Computed values

formula; symmetry; functional; remark; formation energy [eV per atom]
LaTlSe2; P6_3/mmc, hexagonal; optB88-vdW; doubtful: it includes the strain energy of another functional's geometry; -1.6
BaHOBr; P63mc; MS2; doubtful: it includes the strain energy of another functional's geometry; -2.1
ordered HgS0.75Se0.25; I4/mmm, tetragonal; AM05; -; 0.0
ZrNbAl; P63/mmc; TM; -; -0.3
HfZr2Cu; P4/mmm, tetragonal; HSE06 hybrid DFT; -; -0.1
Y3Sc5O4; C2, monoclinic; r2SCAN+D3(BJ)-ATM; -; -2.1
FrKAg2Te2; P-3m1, trigonal; HSE06 hybrid DFT; -; -0.8
LaIn2BiTe2S2; P2/m; r2SCAN meta-GGA; -; -0.9
Ga6As5Sb; P3m1, trigonal; GGA-PBEsol; -; -0.2
Mg2ZrCu; P4/mmm, tetragonal; r2SCAN meta-GGA; -; 0.0
W2Al2S7O; Imm2; HSE06 hybrid DFT; -; -0.8
HfNi2Si3; P-4m2, tetragonal; r2SCAN+rVV10; -; -0.5
TaNbMo2C3; R3m, rhombohedral; r2SCAN+SOC; -; -0.3
HfSi2C3; P3m1, trigonal; r2SCAN meta-GGA; -; -0.2
NaAlNH; P6_3mc, hexagonal; RPA@r2SCAN; -; -0.8
K6Hg3O; C2/m, monoclinic; DFT-LDA; -; -0.5
Al6N4PAs; P3m1, trigonal; r2SCAN+D4; -; -1.0
zinc germanium dinitride (ZnGeN2); R3m, rhombohedral; RPA@r2SCAN; -; -0.1
GeSn6C; P3m1, trigonal; GGA-PBEsol; -; 0.5
LiAg2La3O6; C2/m, monoclinic; r2SCAN+D4; -; -2.6
CuGa3As2Se2; P-4m2, tetragonal; PET-OMat-S (machine-learned potential); -; -0.4
Li2CdTiO4; I-4, tetragonal; RPA@r2SCAN; -; -2.4
ReWS3Se; P3m1; RPA@r2SCAN; -; -0.6
Zn2Hg4Se3S3; P1; HSE06 hybrid DFT; -; -0.5